Computed values

amorphous-phase CaMgSi2O6, reaction Mg-O + NH3 → Mg-NH2 + H-O of one molecule with one Mg-O bond, at one 1.97 Å bond picked for a low product, with the attacked Mg bonded to 4 O, and the leaving O to 1 Si and 2 Mg at angles of 112° and 125° to the bond; transition-state theory on r2SCAN+rVV10 (remark: not checked against measurements; a learned potential made the glass; other bonds change too; the search is unsure in glasses with a metal; the attacked bond doesn't fully break; no tunnelling or back reaction); reaction rate per bond at 400 °C in equilibrium with a gas reservoir at 1 bar (log10 of the value in s⁻¹) -3.2; reaction rate per bond at 900 °C in equilibrium with a gas reservoir at 1 bar (log10 of the value in s⁻¹) 0.4
BAs (F-43m) with Be on 1.56% of the B sites (5.7×10²⁰ cm⁻³), periodic array of neutral dopants, at the undoped r2SCAN lattice, no spin-orbit coupling; TASK on r2SCAN geometries (remark: not checked against measurements); impurity potential seen by holes 0.35 eV from EV at a crystal momentum transfer of 0.57 Å⁻¹ (rms matrix element × V_cell) 31 eV Å³
cleavage of the Si-H bond of Si(GeH3)3-H (a cluster model of SiGe) by F⁻ with NH4⁺ in aqueous solution, 3 further explicit waters, etchant at 1 mol/L, its parts already together, associative path; ωB97M-V/C-PCM//B3LYP-D4 (remark: this method missed its lab check; the change with temperature is unreliable); log10 of the pseudo-first-order Eyring rate constant per bond in s⁻¹ at 80 °C and 1 mol/L preassociated etchant -4.4
protonolysis reaction Hf(CH3O)4(g) + CH3SH(g) → Hf(CH3O)3(CH3S)(g) + CH3OH(g); r2SCAN-D4//ωB97X-D3(BJ) (remark: the same calculation in ωB97M-V missed its lab check on transition metals' reaction enthalpies); molar reaction enthalpy ΔrH at T = 298 K 45.0 kJ/mol
bare GaAs(110), reaction Ga(CH3)3(g) → Ga(CH3)2* + CH3* (dissociative adsorption; Ga(CH3)2 goes to the As atom and CH3 to the Ga atom) at two top atoms that face each other across a trough (bare Ga and bare As), 1.35 nm² cell; ωB97M-V//r2SCAN+rVV10 (remark: not checked against measurements); reaction energy from separated reactants to product -1.10 eV
amorphous mixed oxide of indium, gallium and zinc in the atomic proportions 1:4:1, O atom (bonded to 3 Ga; 3.33 Å from the defect) at interstitial H (charge -1; as a hydroxyl; nearest metals Zn at 2.4 Å, Ga at 2.4 Å, Ga at 2.4 Å, Ga at 2.5 Å and Ga at 2.7 Å); LAK on r2SCAN geometries (remark: such values missed their lab check; a learned potential made the glass; metals trap two of the electrons, and in HSE06 such forms are almost never as stable as charge +1; includes a lasting rearrangement of the glass); C_Q (e²qQ/h) of ¹⁷O 4.89 MHz
reaction Pt(CH3)3(Cp)* → Pt(cyclo[CCHCHCHCH])(CH3)3* + H* on Si-terminated PtSi(011) (axes b < a < c) precovered with 5.7 I per nm², 1.58 nm² cell; rev-vdW-DF2 (remark: this method missed its lab check on clean surfaces' barriers; the layer rearranges into a higher form than its reference, and a lower one may exist; it binds differently on the clean surface); change in transition-state energy from the clean surface, with both energies relative to the gas 1.63 eV
amorphous HfO2 with 6.7 OH per nm², Cl atom (bonded to Nb, and to Hf of the surface) of intact adsorbed NbCl5, coverage 0.84 per nm²; PBEsol ΔSCF on r2SCAN+rVV10 geometries (remark: not checked against measurements; one small patch, and a learned potential made the glass; a bond of the surface opens); Cl 2p3/2 BE shift from the 5-atom average of Cl bonded to Nb in gas-phase NbCl5 -2.67 eV
AlAs (F-43m), in shear on (110) along [1-10], other stresses relaxed; r²SCAN; ε⊥ (normal to the slip plane) at shear strain γ = 21% -2.6 %; ε⊥ (normal to the slip plane) at shear strain γ = 24.5% -3.5 %; ε⊥ (normal to the slip plane) at shear strain γ = 28% -4.5 %; ε⊥ (normal to the slip plane) at shear strain γ = 31.5% -5.5 %; ε⊥ (normal to the slip plane) at shear strain γ = 35% -6.6 %; ε⊥ (normal to the slip plane) at shear strain γ = 38.5% -7.9 %
gas-phase ion-pair formation e⁻ + Hf(iPr)(NMe2)3 → Hf(iPr)(NMe2)2⁺ (rearranged) + NMe2⁻ + e⁻; PBE0-D3(BJ)//ωB97X-D3(BJ) (remark: not checked against measurements); thermodynamic threshold energy at 0 K 8.93 eV
ordered Hf0.5Zr0.5O2 (Pc), (La_Zr–V_O) defect complex, polar orthorhombic phase, Hf and Zr in alternate (001) planes, charge -3, on the O site with 2 Zr at 2.04 to 2.16 Å and 1 Hf at 2.13 Å, atom: Hf with 6 O at 2.05 to 2.51 Å, 2.0 Å from the defect; r²SCAN (remark: the vacancy's electrons may be shared out unevenly); ground-state q_Bader(Hf) 1.83 e; Δq_Bader(Hf) relative to the pristine bulk -0.83 e
4H-SiC, point defect Al_i, 4H polytype, charge +1, no free-carrier scattering, 1e20 defects/cm³, averaged over directions; PBEsol (partly with r2SCAN force constants) + T-matrix and Boltzmann transport (remark: the same calculation in r2SCAN missed its lab check on dopants that give free carriers; the defect's scattering is probably a little low; from a small supercell, whose images affect the defect strongly); κL at 200 K 303 W m-1 K-1; κL at 400 K 128 W m-1 K-1; κL at 600 K 87.2 W m-1 K-1
monoclinic Ga2O3, (Al_Ga–Fe_Ga) defect complex, charge +1, spin 2, on the Ga site with 6 O at a mean 2.00 Å and the Ga site with 6 O at a mean 2.00 Å, about C1 symmetry, nucleus: Al with 6 O at 1.87 to 1.99 Å, part of the defect, 3.07 Å from the atom with the most spin; PBEsol on HSE06 geometries (remark: the ground state is unsure; the isotropic part lacks core polarization); isotropic hyperfine parameter a for ²⁷Al 1.83 MHz; ²⁷Al dipolar hyperfine coupling b (A∥ = a_iso + 2b) 0.79 MHz
hexagonal ZrB2 (P6/mmm), one extra Zn atom, having taken the site of one B, which it pushed off; r²SCAN; μ(Zn) 0 μB; relaxation volume ΔV_rel 22.6 Å^3; nearest Zn–B separation 2.02 Å
polar Pca2₁ Hf0.5Zr0.5O2 with cation-site fractions of 3.12% Zn and 3.12% W, stress-free, one quasi-random Hf15Zr15ZnWO64 cell, uniform polarization reversal through the tetragonal structure; r2SCAN+rVV10 (remark: the tetragonal structure is no minimum here, so the path may pass by others); mean anion–cation relative displacement 0.563 Å; average dynamical charge per anion along the switching path -1.97 e
clean (001)-oriented monoclinic ZrO2 surface, surface Zr atom (bonded to 4 O, and to 2 O of the adsorbate; 0.8 Å below the adsorbate-free surface's top heavy atom) beside reacted acetylacetone (enol) (split into C5H7O2 (on Zr) and H (on O)), coverage 0.93 per nm²; r2SCAN+rVV10 (remark: the surface is metastable, as it has a lower form; other products may be lower); shortest Zr–O bond 1.93 Å; d_max(Zr–O) 2.21 Å; shortest Zr–O bond length to the adsorbate 2.17 Å; distance from Zr to its farthest bonded O neighbour in the adsorbate 2.23 Å
elementary step NiCl2* → NiCl* + Cl* on the Si termination of NiSi2(111) at 6.1 nm⁻² I precoverage, 1.15 nm² cell; optB88-vdW//rev-vdW-DF2 (remark: the same calculation in rev-vdW-DF2 missed its lab check on clean surfaces' barriers; an adsorbed state may be short-lived; further bonds break past the saddle); Ea,rev (from separately adsorbed products) 0.39 eV
SiI2OCH(CH2N(CH3)2)(CH3)* → dmap* + SiI2* over NiSi(010), Ni/Si termination, axes b < a < c, dmap: 1-dimethylamino-2-propoxide; harmonic transition-state theory on RPBE//rev-vdW-DF2 (remark: the surface itself rearranges; may include a sideways shift of the top layer, which this method favours); log10 of the forward rate constant in s⁻¹ at 200 °C 8.3; log10 of the forward rate constant in s⁻¹ at 300 °C 9.1; log10 of the forward rate constant in s⁻¹ at 400 °C 9.6
initially bare Al(110), then modified (added F: 17.8 per nm²), recoil ejection of F from the surface, kick along the outward normal to the F atom, which has 2 F-Al bonds to the surface and is outermost, 0.90 nm² cell at 0 K, one trajectory after a recoil of 10.02 eV; r2SCAN molecular dynamics (remark: the fragment may still share charge with the slab where its flight was stopped); restoring force F acting on the recoiling F atom at 5.48 fs 4.30 eV/Å; restoring force F acting on the recoiling F atom at 11.65 fs 4.03 eV/Å; restoring force F acting on the recoiling F atom at 17.64 fs 3.01 eV/Å; restoring force F acting on the recoiling F atom at 26.08 fs 2.07 eV/Å; restoring force F acting on the recoiling F atom at 36.04 fs 1.37 eV/Å; restoring force F acting on the recoiling F atom at 45.6 fs 0.81 eV/Å
O vacancy near the a-Al2O3/ZnO(11-20) interface, 3.5 Å into the amorphous Al2O3 from interface 2, at a site bonded to 3 Al, Fermi level at the VBM of ZnO, against O2 molecules; HISS (remark: one site in one model; not checked against measurements); formation energy of the defect with charge q = 0 6.99 eV
triclinic ordered GeSe0.25S0.75 (P-1), point defect Nb_Ge, an ordered alloy, on the 2i site with 3 S neighbours at a mean 2.44 Å; HSE06 (remark: less sure for a partly filled d or f shell; a charge may not be stable); E(+1/+2) - E_VBM 0.05 eV; E_CBM - E(+1/+2) 1.59 eV; E(-2/-1) - E_VBM 1.59 eV; E_CBM - E(-2/-1) 0.05 eV
amorphous-phase MgAl2O4, reaction Mg-O + HF → Mg-F + H-O of one molecule with one Mg-O bond, at one 2.32 Å bond picked as typical, with the attacked Mg bonded to 6 O, and the leaving O to 2 Al and 2 Mg at angles of 84°, 91° and 134° to the bond; PBE0-D3(BJ) on r2SCAN+rVV10 geometries (remark: a learned potential made the glass); calculated Eg(Γ) before the molecule arrives 5.84 eV
aqueous cleavage of the Si-Si bond of Si(OH)3-SiH2CH3 (a cluster model of carbon-doped silicon) by water, 3 further explicit waters, in pure water, an alternative to the lowest path found, associative path; ωB97M-V/C-PCM//B3LYP-D4 (remark: this method missed its lab check); Gibbs free energy of activation ΔG‡ at 25 °C for the greatest climb from the reactants or any previously reached minimum 130.9 kJ/mol
orthorhombic ordered Mg0.5Zn0.5O (Pmc21), point defect Sb_Mg, an ordered alloy; r²SCAN; Q_Bader(Sb), q = +3 2.86 e; Q_Bader(Sb), q = +1 1.87 e
amorphous ternary oxide containing gallium and zinc in a mole ratio of 5 to 1, Ga atom (neighbours O at 1.83, 1.84, 1.85 and 1.88 Å; nearest metal Ga at 2.96 Å; 2.44 Å from the defect) at interstitial H (charge +1; as a hydroxyl; nearest metals Ga at 2.4 Å, Ga at 2.4 Å, Ga at 2.8 Å, Zn at 2.9 Å and Ga at 3.0 Å); r²SCAN (remark: not checked against measurements; a learned potential made the glass; without the cell's charged background, about 0.2 eV higher per unit of positive charge; with the core hole its sign may differ); Ga 1s binding energy shift in the initial-state approximation, relative to the Ga mean in the pristine film 0.46 eV; initial-state ΔBE(Ga 1s) vs. the same atom without the defect 0.76 eV
Ge(100)(2×1) with 0.5 ML OH and 0.5 ML H paired on each dimer, with OH confined to one side of the row, surface Ge atom (bonded to H and 2 Ge, and to F of the adsorbate; 1.6 Å below the adsorbate-free surface's top heavy atom) beside reacted F2 (split into 2 × F (on Ge)), coverage 0.78 per nm²; r2SCAN on r2SCAN+rVV10 geometries (remark: other products may be lower); Bader atomic charge q(Ge) in the electronic ground state 0.92 e; Ge Bader charge (core-hole state, incl. hole charge) 0.79 e
non-defective Si-O bond near the SiO2-on-4H-SiC interface (polar faces), 1.7 Å into the amorphous SiO2 from interface 1, the Si face, (0001), of 4H-SiC against SiO2, total charge 0, reaction: among the atoms of Si-O + HF, a step that breaks F-H and forms Si-F and O-H; HSE06 (remark: one path at one site in one model; a more direct path may be much lower; not checked against measurements); ΔETS vs. neutral site + HF(g) 1.67 eV
fluorinated In2O3(111) surface of the bixbyite phase at a F coverage of 3.4 nm⁻², ligand transfer F* + HBr → Br* + HF, which hands Br to a top In atom (originally bonded to 3 O and 3 F), 1.78 nm² cell; r2SCAN+rVV10 (remark: not checked against measurements); reaction energy at infinite separation of both reactants and products -0.57 eV; reaction energy before product desorption, relative to the separated reactants -1.22 eV; energy to desorb the gaseous product 0.65 eV
the reaction Rh(MeCp)(chd)* → Rh(cyclo[C(CH2)CHCHCHCH])(chd)* + H* on Rh(111) precovered with 7.6 CO per nm², 1.57 nm² cell, chd: 1,3-cyclohexadiene; optB88-vdW//rev-vdW-DF2 (remark: the same calculation in rev-vdW-DF2 missed its lab check on clean surfaces' barriers); reaction barrier measured from the adsorbed reactant 0.43 eV; change in transition-state energy from the clean surface, with both energies relative to the gas -0.79 eV
Si0.5Ge0.5(100)-2×1 passivated with one chlorine atom per dimer atom, one impact of a neutral 25 eV Xe atom, incident along the normal, aimed at a point 0.1 Å from the highest Si atom, on a line that passes 0.64 Å from Cl 1.9 Å above the top and 0.10 Å from Si at the top, slab at 0 K, depths below the host's highest atom, negative above it; r2SCAN molecular dynamics (remark: one trajectory, not a mean); projectile depth position (t = 1.3 fs) -5.96 Å; projectile depth position (t = 11.6 fs) -5.34 Å; projectile depth position (t = 22.3 fs) -4.69 Å; projectile depth position (t = 33.4 fs) -4.04 Å; projectile depth position (t = 43.3 fs) -3.53 Å; projectile depth position (t = 46.2 fs) -3.41 Å
N(CH3)2 adlayer on the Al/Ru-terminated RuAl(110) surface, 1.01 nm² cell; optB88-vdW//rev-vdW-DF2 (remark: not checked against measurements; the surface itself rearranges; a forced packing, past saturation); average formation energy ΔE_form per adsorbed species at 6.9 adsorbates/nm², with gaseous CH4, NH3 and H2 as references 2.42 eV
reaction 3 WOF4(g) + 3/2 (CH3)2NNH2(g) → W(s) + 2 WF6(g) + 3 CO(g) + 6 H2(g) + 3/2 N2(g); RPBE//rev-vdW-DF2 (remark: this method missed its lab check, putting depositions too far uphill); reaction energy from total electronic energies 5.97 eV; reaction free energy at 200 °C with each gas at 1 bar -0.38 eV; reaction free energy at 300 °C with each gas at 1 bar -1.40 eV; reaction free energy at 400 °C with each gas at 1 bar -2.44 eV